Computed values

Bi2AlCrO6 (bismuth aluminum chromium oxide) [R3, rhombohedral] by r²SCAN+U → vibrational free energy (50 K) 63 meV/atom, vibrational free energy (100 K) 61 meV/atom, vibrational free energy (200 K) 51 meV/atom, vibrational free energy (298 K) 33 meV/atom, vibrational free energy (600 K) -57 meV/atom, vibrational free energy (1000 K) -233 meV/atom
MgW2O6 (magnesium tungsten oxide) [Pmn21, orthorhombic] by r²SCAN+U and HSE06 → strongest infrared line 621 cm-1, strongest infrared line's intensity 2820 km/mol, total infrared intensity 15419 km/mol, highest polar longitudinal frequency 866 cm-1
UH12C8O6 [P-1], holes by HSE06+SOC → Seebeck coefficient at 600 K (doping 1e+18 per cm³) 746 μV/K, Seebeck coefficient at 600 K (doping 1e+19 per cm³) 547 μV/K, Seebeck coefficient at 600 K (doping 1e+20 per cm³) 349 μV/K, Seebeck coefficient at 600 K (doping 1e+21 per cm³) 151 μV/K
K8SnSb4 (potassium tin antimonide) [Fd-3m, cubic] by r²SCAN+rVV10 → rms displacement along one axis at 0 K (K) 0.069 Å, rms displacement along one axis at 0 K (Sn) 0.041 Å, rms displacement along one axis at 0 K (Sb) 0.045 Å
ordered W0.5Mo0.5Te1.5Se0.5 [P3m1, trigonal] by r²SCAN+rVV10 and r²SCAN (remark: signs depend on the cell's orientation) → piezoelectric stress coefficient (e15) 0.00 C/m², piezoelectric stress coefficient (e22) 0.02 C/m², piezoelectric stress coefficient (e31) 0.00 C/m², piezoelectric stress coefficient (e33) 0.00 C/m²
CaCrO5P [C2/c, monoclinic] by r²SCAN+U → highest phonon frequency 1102 cm-1, highest longitudinal phonon frequency at gamma 1100 cm-1, mean phonon frequency 461 cm-1, Debye temperature of the mean phonon frequency 884 K, widest phonon gap 142 cm-1, zero point energy 85.7 meV/atom
C8H7O9Tb [P-1] by r²SCAN and r²SCAN+rVV10 → highest polar longitudinal frequency 3527 cm-1
Sc2V3O8 [P-1] by r²SCAN+U → isochoric specific heat at 298 K 0.651 J/(g K)